We ran mBEEF on the (112̄0) surface of zinc(II) selenide (ZnSe) in R3m (9.9 Å thick layer) and found that its calculated smallest direct gap is 2.518 eV. Measurements on bulk ZnSe (F-43m) find a band gap of 2.58 eV (298 K). We ran DFT (LDA) on a copper atom occupying a silver lattice site (CuAg) in Ag₂Au in I4/mmm (substituted fraction x = 1/18) (remark: doubtful: it includes the strain energy of another functional's geometry) and found that its substitution energy is 0.35 eV. We ran vdW-DF-cx on Zr3Sn in Pmmn (remark: doubtful: it includes the strain energy of another functional's geometry) and found that its formation energy is -0.38 eV/atom. We ran DFT-r2SCAN on the (010) surface of Nb3As2P in Imm2 (10.2 Å film) and found that its work function is 4.67 eV. We ran r²SCAN+rVV10 on Cu substituting for Cd in Cd2GeAs4 in Pnma (1 in 8) and found that its calculated widest gap near the Fermi level is 0.274 eV and its calculated gap between filled and empty levels is 0.000 eV. When the (001) surface of plutonium monosilicide (PuSi) in Pnma (11.2 Å thick layer) is calculated with DFT-r2SCAN, the work function is 3.52 eV. When a neutral magnesium monovacancy (VMg) in ZnCuIrY₃Mg₃ in P3 (27-atom supercell, elemental reference states) is calculated with vdW-DF-C09 (remark: doubtful: it includes the strain energy of another functional's geometry), the formation energy is 1.90 eV. We ran HISS+SOC on the (010) surface of ZrO2 in C2/m (16.3 Å film) and found that its electron affinity is 1.92 eV. As measured, ZrO2 (phase not stated) has an electron affinity of 2.07 eV. We ran DFT-PBEsol on a thallium atom occupying an indium lattice site (TlIn) in BiIn₂Ti₅ in I4/mmm (substituted fraction x = 1/8) and found that its density of states within about 0.4 eV of the Fermi level is 0.987 states/eV per atom. We ran r²SCAN+D3(BJ) on a freestanding sheet of Nb₂CuSe₆ in C2/m (layer number N = 1) and found that its density of states within about 0.2 eV of the Fermi level is 0.386 states/eV per atom. When a (110)-oriented film of Sn₂Ca₂AsP (thickness ≈ 12 Å) is calculated with DFT-PBEsol, the density of states within about 0.2 eV of the Fermi level is 0.283 states/eV per atom. When Lu substituting for Ba in BaCaNi2Si2 in P4mm (1 in 4) is calculated with TM, the density of states within about 0.4 eV of the Fermi level is 0.711 states/eV per atom. We ran DFT-HSE06 on the (100) surface of Ta4Ga2N in Pbam (7.2 Å film) and found that its density of states within about 0.2 eV of the Fermi level is 0.498 states/eV per atom. We ran DFT-PBEsol on a neutral oxygen monovacancy (VO) in NiTeO₂ in R3̄m (32-atom host supercell) and found that its density of states within about 0.4 eV of the Fermi level is 0.473 states/eV per atom, its spin polarisation near the Fermi level is 9.90 %, its net spin moment of the cell is 3.882 μB and its largest spin moment on one atom is 1.435 μB. We ran DFT-HSE06 on a (110) film of YScAuAg (about 10 Å thick, with Cu for the outermost Ag) and found that its calculated band gap is 0.00 eV. We ran MACE-MPA-0 (machine-learned potential) on a neutral oxygen monovacancy (VO) in MgAs₂O₆ in P3̄1m (27-atom supercell, elemental reference states) and found that its formation energy is 4.24 eV. We ran MACE-MPA-0 (machine-learned potential) on Bi₂Ge₂O₇ in C2/m and found that its formation energy is -1.66 eV/atom. When La6GeTe5 in C2/m is calculated with DFT-PBEsol, the bulk modulus is 60 GPa. When a cadmium atom occupying an aluminum lattice site (CdAl) in NbAlSrO₅ in C2/c (substituted fraction x = 1/4) is calculated with DFT-PBEsol, the net spin moment of the cell is 1 μB and the largest spin moment on one atom is 0.178 μB. When a silicon atom occupying a phosphorus lattice site (SiP) (site 3 of 5) in GaIn₅P₅Sb in Pmm2 (substituted fraction x = 1/20) is calculated with DFT-r2SCAN (remark: doubtful), the calculated widest gap near the Fermi level is 0.450 eV. When a neutral bromine self-interstitial (Brᵢ) in NaKTeBr₆ in P312 (27-atom host supercell) is calculated with DFT-r2SCAN, the calculated widest gap near the Fermi level is 1.124 eV and the calculated gap between filled and empty levels is 1.041 eV. We ran PET-MAD-S 1.6 (machine-learned potential) on Ba5As2P in Ama2 and found that its volume is 37.1 Å³/atom. When CoTa₈ in I4/mmm is calculated with DFT-HSE06, the formation energy is 0.04 eV/atom. We ran DFT-HSE06 on Sc₆As₃Sb₂Bi in C2/m and found that its calculated band gap is 0.00 eV.